Compound	Case	Functional	Remark	Result
amorphous Si3N4 film surface with NH2 and NH site densities of 4.3 and 4.3 nm⁻², respectively	HfCl4 adsorbed on a full inhibitor layer of methanesulfonic acid (bound by MeSO3H + NH2* → CH3SO3* + NH3; 3.4 per nm²), less one molecule per cell,, 1.16 nm² periodic slab, gas held at 10 Pa	transition-state theory on ωB97M-V//r²SCAN+rVV10	not checked against measurements; a better pose may have been missed; one patch of a glass that a learned potential made; the slab has a lower form; with estimated vibrations	lg θeq for molecular adsorption at 250 °C, with no reactions considered -1.0
clean (111) facet of Cu	MoCl5 adsorbed on a full inhibitor layer of butanethiol (bound by BuSH → C4H9S* + ½ H2; 6.1 per nm²), less one molecule per cell,, 1.48 nm² periodic slab, gas held at 10 Pa	transition-state theory on optB88-vdW//r²SCAN+rVV10	not checked against measurements; each molecule is taken to wait as the bound ion; it binds more strongly between the inhibitors; the adsorbed precursor is ionized, so this holds only at about one per cell; with estimated vibrations	lg θeq for molecular adsorption at 400 °C, with no reactions considered -1.5
bare TiN(100)	bis(cyclopentadienyl)dihydridomolybdenum adsorbed on a full inhibitor layer of acetylacetone (enol) (bound by Hacac → C5H7O2* + ½ H2; 3.4 per nm²), less one molecule per cell,, 1.78 nm² cell, gas at 10 Pa	transition-state theory on rev-vdW-DF2//r²SCAN+rVV10	not checked against measurements; with estimated vibrations	lg θeq for molecular adsorption at 250 °C, with no reactions considered -9.7
amorphous HfO2 film surface with an areal OH density of 6.7/nm²	H2O adsorbed on a full inhibitor layer of pyrrole (bound by pyrrole + OH* → C4H4N* + H2O; 3.3 per nm²), 1.19 nm² periodic slab, gas held at 10 Pa	transition-state theory on r²SCAN+rVV10	this method missed its lab check on layers' densities and losses; one patch of a glass that a learned potential made	lg θeq for molecular adsorption at 250 °C, with no reactions considered -2.1
amorphous Al2O3 with 7.2 OH per nm²	MoO2Cl2 adsorbed on a full inhibitor layer of trichloro(propyl)silane (bound by Si(nPr)Cl3 + H* → SiC3H7Cl2* + HCl; 2.7 per nm²), less one molecule per cell,, 1.11 nm² cell, gas at 10 Pa	transition-state theory on r²SCAN+rVV10	not checked against measurements; one patch of a glass that a learned potential made; the slab has a lower form; with estimated vibrations	lg θeq for molecular adsorption at 400 °C, with no reactions considered -5.7
clean (110) facet of W	HfCl4 adsorbed on a full inhibitor layer of hexafluoroacetylacetone (enol) (bound by Hhfac → C5HO2F6* + ½ H2; 2.0 per nm²), 1.48 nm² periodic slab, gas held at 10 Pa	transition-state theory on r²SCAN+rVV10	not checked against measurements; with estimated vibrations	lg θeq for molecular adsorption at 250 °C, with no reactions considered -7.6
clean (110) facet of Mo	MoOCl4 adsorbed on a full inhibitor layer of 3-hexyne (bound by hexyne → C6H9* + ½ H2; 3.3 per nm²), 1.54 nm² periodic slab, gas held at 10 Pa	transition-state theory on rev-vdW-DF2//r²SCAN+rVV10	not checked against measurements; the adsorbed precursor is ionized, so this holds only at about one per cell; with estimated vibrations	lg θeq for molecular adsorption at 400 °C, with no reactions considered -1.8
amorphous TiO2 film surface with an areal OH density of 4.1/nm²	HfCl4 adsorbed on a full inhibitor layer of butanethiol (bound by BuSH + OH* → C4H9S* + H2O; 2.7 per nm²), 1.46 nm² periodic slab, gas held at 10 Pa	transition-state theory on r²SCAN+rVV10	not checked against measurements; one patch of a glass that a learned potential made; with estimated vibrations	lg θeq for molecular adsorption at 250 °C, with no reactions considered 0.0
amorphous SiO2 film surface with an areal OH density of 4.1/nm²	benzenethiol adsorbed, 1.45 nm² periodic slab, gas held at 10 Pa	transition-state theory on HSE06-D3(BJ)//r²SCAN+rVV10	not checked against measurements; one patch of a glass that a learned potential made; the slab has a lower form	lg θeq for molecular adsorption at 250 °C, with no reactions considered -3.5
amorphous InGaZnO4 with 6.9 OH per nm²	aniline adsorbed, 1.16 nm² cell, gas at 10 Pa	transition-state theory on HSE06-D3(BJ)//r²SCAN+rVV10	not checked against measurements; one patch of a glass that a learned potential made; the slab has a lower form	lg θeq for molecular adsorption at 250 °C, with no reactions considered -3.7
clean (0001) facet of Ru	tetrakis(ethylmethylamido)hafnium adsorbed on a full inhibitor layer of pyridine (bound by pyridine → pyridine*; 2.5 per nm²), less one molecule per cell,, 1.57 nm² periodic slab, gas held at 10 Pa	transition-state theory on rev-vdW-DF2//r²SCAN+rVV10	not checked against measurements; with estimated vibrations	lg θeq for molecular adsorption at 250 °C, with no reactions considered -6.9